1. reaction [Ce(H2O)8]³⁺ + C3H6NO2⁻ ⇌ [Ce(C3H6NO2)(H2O)7]²⁺ + H2O in aqueous solution, ligand, in any protonation state: L-alaninate: PBE0-D3(BJ)/SMD//B3LYP-D4 with 12 explicit outer waters (remark: the same calculation in ωB97M-V/SMD missed its lab check; the method's mean absolute error on like measurements is 3.3 log units) log10 of the association constant at 25 °C 1.8
2. the aqueous equilibrium [Zn(H2O)6]²⁺ + C7H4O3²⁻ ⇌ [Zn(C7H4O3)(H2O)4] + 2 H2O, ligand, in any protonation state: salicylate: LC-ωPBE-D3(BJ)/SMD//B3LYP-D4 with no outer waters (remark: the same calculation in ωB97M-V/SMD missed its lab check; the method's mean absolute error on like measurements is 10.4 log units) log10 of the association constant at 25 °C 18.7
3. aqueous equilibrium [Cu(CN)(H2O)3] + CN⁻ ⇌ [Cu(CN)2(H2O)]⁻ + 2 H2O, ligand, in any protonation state: cyanide: DLPNO-CCSD(T)/CBS//B3LYP-D4 plus ωB97M-V/SMD solvation with no outer waters (remark: the same calculation in ωB97M-V/SMD missed its lab check; the method's mean absolute error on like measurements is 9.5 log units) log10 of the association constant at 25 °C 18.1